Calculated properties

Compound  Symmetry  System  Functional  Remark  Result
a-InGaZnO4 with 6.9 surface OH sites per nm²  -  band of the Si-H stretch of SiH3 bonded to O (the highest in wavenumber of 3 such; one mode per cell) at the reacting site before the step O-H* + O-SiH3* → (O)2SiH2* + H2 (earlier: SiH3(NiPr2) binds at O-H and loses NiPr2 as HNiPr2), cell covering 1.2 square nanometres  r²SCAN+rVV10  not checked against measurements; one small patch, and a learned potential made the glass  infrared intensity I⊥ (per cell, field perpendicular to the surface plane) 35 km/mol
OsAl  Pm-3m  Ca_{Os} center, element-rich limits at μi = μi(pure element) or where a vacancy formation energy reaches zero, other compounds neglected  RPBE on r²SCAN geometries  not checked against measurements  solution energy of Ca under Os-rich conditions, relative to bulk Ca 2.31 eV; solution energy of Ca under Al-rich conditions, relative to bulk Ca 1.58 eV
TiSi(s) formation via Ti(C6H6)2(g) + 1/3 Si3H8(g) → TiSi(s) + 2 C6H6(g) + 4/3 H2(g)  -  -  rev-vdW-DF2  this method missed its lab check, putting depositions too far uphill  ΔEel for the reaction -1.69 eV; ΔG_rxn (200 °C, each gas at 1 bar) -2.80 eV; ΔG_rxn (300 °C, each gas at 1 bar) -3.02 eV; ΔG_rxn (400 °C, each gas at 1 bar) -3.24 eV
monolayer Ga2SeTe2 in the α-In2Se3 structure with atomic sequence Se–Ga–Te–Ga–Te from bottom to top  -  vs. polar structure (tetrahedral metal below), AbCaB phase with octahedral metals and centred middle anion, lattice relaxed separately  DFT-PBEsol  not checked against measurements; rough, as the gap is nearly or fully closed; the gap closes away from the polar form, so it's sensitive to the k-mesh  energy difference ΔE with respect to the polar phase 68.69 meV per 5-atom cell
Ru(acac) adsorbed on Al-terminated RuAl(100) precovered with 7.4 Al per nm²  -  1.61 nm² cell, acac: acetylacetonate  r²SCAN+rVV10//rev-vdW-DF2  the same calculation in rev-vdW-DF2 missed its lab check on clean surfaces; the surface itself rearranges; the clean surface's cell may differ in width  coverage-induced change in adsorption energy from the clean surface (positive if weaker) -1.34 eV
β-gallium sesquioxide  -  Os_{Ga} center, charge +1, spin 1, on the Ga site with 6 O at a mean 2.00 Å, about Cs symmetry, nucleus: Ga with 4 O at 1.82 to 1.88 Å, 3.38 Å from the atom with the most spin, mean of 2 alike  DFT-HSE06  the isotropic part lacks core polarization  principal value of A(⁶⁹Ga) closest to zero 16.4 MHz; intermediate-magnitude principal value of the ⁶⁹Ga hyperfine tensor 16.8 MHz; largest-magnitude principal value of the ⁶⁹Ga hyperfine tensor 21.9 MHz
Al2O3(0001) (α phase, clean surface)  -  O atom (bonded to C, and to Al of the surface) of intact adsorbed COS, at a coverage of 0.73/nm²  PBEsol ΔSCF on r²SCAN+rVV10 geometries  its lab check passed, but had no case like this  O 1s binding energy (referenced to the vacuum level of the adsorbate-free surface, calibrated to one measured line) 537.96 eV; O 1s chemical shift referenced to the substrate's own O 1s line 2.50 eV
scandium-doped tetragonal Hf0.25Zr0.75O2 (space group P42/nmc) with Sc on 12.5% of its cation sites and compensating vacancies on 3.12% of its O sites  -  fully relaxed, single Zr21Hf7Sc4O62 SQS  HSE06 on r²SCAN+rVV10 geometries  the same calculation in r2SCAN+rVV10 missed its lab check  relative energy with respect to the ferroelectric Pca2_1 phase 3.7 meV per formula unit
niobium(III) nitride  P-6m2  Cd_{Nb} center, element-rich limits at μi = μi(pure element) or where a vacancy formation energy reaches zero, other compounds neglected  PBEsol on r²SCAN geometries  not checked against measurements; a structure wasn't relaxed in its final electronic state  solution energy of Cd under Nb-rich conditions, relative to bulk Cd 5.17 eV; solution energy of Cd under N-rich conditions, relative to bulk Cd 2.51 eV
a-InGaO (In:Ga = 1:1)  -  Ga atom (bonded to 5 O at 1.86 to 2.05 Å), quenched sample no. 5, free of defects  LAK on r²SCAN geometries  such values missed their lab check; a learned potential made the glass  ⁷¹Ga quadrupole coupling constant (C_Q) -14.4 MHz
amorphous-phase In2O3  -  O atom (bonded to 4 In at 2.14 to 2.28 Å), quenched sample no. 7, free of defects  r²SCAN with semicore states  such values missed their lab check; a learned potential made the glass  ¹⁷O quadrupole coupling C_Q (eQV_zz/h) 1.90 MHz
hafnium zirconate  Pc  Ga_{Hf}–Ta_{Hf} center, polar orthorhombic phase, Hf and Zr in alternate (001) planes, charge 0, atom: Ta with 7 O at 1.93 to 2.24 Å, part of the defect  PBEsol ΔSCF on r²SCAN geometries  such values missed their lab check, which had only other elements; the frozen core may make Ta's shifts 10 to 20% too large  Ta 4f XPS chemical shift vs. Ta on the Hf site (q = +1) -0.31 eV
Hf(N(CH3)2)2Cp(NH) adsorbed on Hf/N-terminated HfN(100)  -  -  optB88-vdW//rev-vdW-DF2  the same calculation in rev-vdW-DF2 missed its lab check  formation energy referenced to solid Hf and gas-phase CH4, NH3 and H2 2.97 eV
a-GaZnO (Ga:Zn = 1:1)  -  Zn atom (bonded to 4 O; 2.90 Å from the defect) (the lower in coupling of 2 such) at interstitial H (charge -1; as H on metal; nearest metals Zn at 1.6 Å, Zn at 1.8 Å, Ga at 2.8 Å, Zn at 2.9 Å and Zn at 2.9 Å)  HSE06 on r²SCAN geometries  such values missed their lab check; a learned potential made the glass; usually not the lowest form at this charge  ⁶⁷Zn quadrupolar coupling constant C_Q -18.4 MHz
amorphous ZnSnO3  -  reaction Zn-O + NH3 → Zn-NH2 + H-O of one molecule with one Zn-O bond, at one 1.92 Å bond picked for a low transition state, with the attacked Zn bonded to 4 O, and the leaving O to 2 Zn and 1 Sn at angles of 123° and 125° to the bond  r²SCAN+rVV10  not checked against measurements; a learned potential made the glass; other bonds change too; the search is unsure in glasses with a metal  reactant complex energy with respect to the isolated molecule and the empty glass 0.12 eV
2H-WS2  P63/mmc  vacancy of W, net spin 2 μB at charge -2 and 1 μB at charge -3  DFT-HSE06  the spin is unsure; an unsure charge correction; such values missed their lab check  Franck–Condon relaxation energy in charge state -2 after a vertical transition from charge state -3 0.07 eV; Huang–Rhys factor on the q = -2 potential energy surface, starting from the q = -3 structure 4.4; effective phonon energy ħΩ in charge state -2, along the -2/-3 configuration coordinate 17 meV; Franck–Condon relaxation energy in charge state -3 after a vertical transition from charge state -2 0.06 eV; Huang–Rhys factor on the q = -3 potential energy surface, starting from the q = -2 structure 3.6; effective phonon energy ħΩ in charge state -3, along the -2/-3 configuration coordinate 16 meV
amorphous In-Ga-Zn oxide (In:Ga:Zn = 3:1:1)  -  H atom (neighbours In at 1.72 Å (which has 4 O), In at 2.18 Å (4 O); nearest O at 2.11 and 2.61 Å) at an O vacancy with one H 2.4 Å away (charge 0; as H on metal; the missing O was bonded to 3 In and 1 Ga; the metals nearest to the vacant site are Ga at 1.6 Å, In at 2.3 Å, In at 2.5 Å, In at 3.6 Å and Ga at 3.8 Å)  DFT-r2SCAN  a learned potential made the glass; it may ionize in a larger cell; this form is never the stable one in HSE06  s-orbital spin population in the atom's PAW sphere 0.023 electrons
clean iridium (111) surface  -  ordered monolayer of the phosphonic acid C12H27O3P (R-PO(OH)2 → RPO3* + H2, R = dodecyl), surface density 3.93 molecules per nm², 1 in each cell  rev-vdW-DF2  this kind of calculation missed its lab check; such changes were mostly too negative  work function change upon coating -1.72 eV
amorphous In-Ga oxide (In:Ga = 1:5)  -  O atom (bonded to 1 In and 2 Ga at 1.88 to 2.14 Å), defect-free, quenched sample 7  LAK on r²SCAN geometries  such values missed their lab check; a learned potential made the glass  ¹⁷O quadrupole coupling C_Q (eQV_zz/h) 4.36 MHz
monoclinic zirconium(IV) oxide  P21/c  Li_{Zr} center, charge -2, spin 1/2, about C1 symmetry, nucleus: Zr with 7 O at 2.03 to 2.25 Å, 2.17 Å from the atom with the most spin  DD-PBE0 on HSE06 geometries  this charge is never the stable one; the isotropic part is numerically unsure by about 3 MHz; the isotropic part lacks core polarization  ⁹¹Zr Fermi contact term A_iso 11.6 MHz
SiH2Cl2* on Si-terminated TaSi2(10-12) precovered with 11.8 Si*/nm²  -  1.53 nm² of surface per periodic cell  RPBE//rev-vdW-DF2  the same calculation in rev-vdW-DF2 missed its lab check on clean surfaces  adsorption energy (negative values indicate binding) 0.30 eV
Ti-doped 2H-MoS2 (P63/mmc, 12.5% of Mo sites substituted, 2.3×10²¹ cm⁻³)  -  bulk layered compound, periodic impurities in the neutral charge state, lattice vectors from r2SCAN+rVV10 before doping, SOC off  HSE06 on r²SCAN+rVV10 geometries  not checked against measurements; its carriers are neither clearly free nor bound; the valence band edge is ill-defined  doping-induced shift of the lowest VBM-derived level -0.631 eV; share of the valence-band-edge spectral weight in the lowest split level 23 %; doping-induced shift of the second-lowest sublevel of the split valence band edge 0.632 eV; VBM spectral weight (second split component from the bottom) 74 %
the reaction Si2Cl6* → SiCl2SiCl3* + Cl* on Si-terminated C54-TiSi2(111) precovered with 3.3 (Cp) per nm²  -  1.82 nm² cell  harmonic transition-state theory on r²SCAN+rVV10//rev-vdW-DF2  the same calculation in rev-vdW-DF2 missed its lab check on clean surfaces' barriers; the barrier may be too high, as the path starts above the reactants' lowest state; the barrier may be too low, as DFT didn't follow the whole path; may be too fast, as any rise to the separated fragments isn't counted  log10 kf(200 °C) in s⁻¹ -4.8; log10 kf(300 °C) in s⁻¹ -1.6; log10 kf(400 °C) in s⁻¹ 0.6; log10(sr) at 300 °C, with sr the reactive sticking coefficient without blocking by the layer -14.0
Ru2Al3  I4/mmm  Ar migration by the interstitial mechanism, in the fastest direction, within the (001) plane, under 1 bar of Ar, as if the solution stayed dilute and no compound formed  r²SCAN + harmonic transition-state theory  not checked against measurements; the small cell strains the interstitial, raising its energy; the small cell strains the saddle, raising its energy; a lower path may have been missed  log10 permeability in atoms/(m·s) at 100 °C -145.5; log10 permeability in atoms/(m·s) at 400 °C -74.1; log10 permeability in atoms/(m·s) at 800 °C -40.9